Computed values

CuSn4 (space group Ccce), -3% biaxial strain in the (010) plane by r2SCAN (remark: doubtful) -> computed energy band gap 0.00 eV
GeSiO₄ (space group P2₁), 8 GPa by GLLB-SC -> computed lowest direct bandgap 7.855 eV
BaAl₄ (space group I4/mmm) by LDA -> cell volume per atom 22.4 Å³ per atom
HfPtSi (space group F-43m) by PBEsol -> average electronic part of the relative permittivity 15.59, n∞ (orientational average) 3.948, Δn (ne − no) 0.000
Pt₂Pd₃Ge₂Sn₃ (space group P3m1) by MS2 -> electronic DOS in a window of about ±0.2 eV centered on the Fermi energy 0.486 states/eV per atom
Mn3Si (space group Fm-3m) by PBE (remark: doubtful) -> net magnetization 0.27 μB per atom
InGaN₂ (space group P4/mmm) by LAK (remark: doubtful) -> electronic DOS in a window of about ±0.2 eV centered on the Fermi energy 0.045 states/eV per atom
ZrCoAs (space group F-43m) by PBEsol -> lowest optical phonon frequency at Γ (imaginary shown as negative) 222.8 cm^-1, average electronic part of the relative permittivity 18.01, n∞ (orientational average) 4.244, Δn (ne − no) 0.000
HfSnI₈ (space group P2) by LDA -> cell volume per atom 37.4 Å³ per atom
Cs2Zn3N2Te (space group P6/mmm) by LDA -> unit-cell edge length a 6.250 Å, c-axis lattice parameter 6.564 Å, D_calc 4.618 g/cm^3, mean NN distance 2.399 Å
GeZnO2 (space group Cmmm) by HSE06 -> computed lowest direct bandgap 1.770 eV
In2TeSe (space group R3m), -3% biaxial strain in the (0001) plane by PBE+D3(BJ) -> computed lowest direct bandgap 0.531 eV
PbHgSe2 (space group R3m) by PBE+D3(BJ) -> electron band mass 0.99 m_0
MgZnSi₂O₆ (space group C2/c), +2.25% shear deformation between [100] and [010] by HSE06+D3(BJ) (remark: doubtful: the cell may not be fully relaxed) -> computed energy band gap 5.97 eV
Ca₂CoAg (space group P4/mmm) by PBEsol -> E_form 0.13 eV per atom
SnGe₂Si₇ (space group R3m) by GFN1-xTB (tight binding) -> G_Hill 34.80 GPa, Young's modulus E in the Hill approximation 90.75 GPa, elastic tensor component C11 126.7 GPa, elastic tensor component C12 54.22 GPa, elastic tensor component C13 46.64 GPa, elastic tensor component C33 145.4 GPa